Computed values

clean W(110) surface, band of the W-O stretch of O bonded to Mo and three W (mixed with the Mo-O stretch of O bonded to Mo and three W; the highest in wavenumber of 3 such; one mode per cell) at the reacting site after the step MoO2Cl* → MoO2* + Cl* (earlier: MoO2Cl2 dissociates at its bond to Cl), 1.1 nm² per periodic cell | rev-vdW-DF2 (remark: such values missed their lab check in r2SCAN+rVV10; other bonds also changed, which the equation doesn't show; the product may have lower forms) | harmonic wavenumber 506 cm-1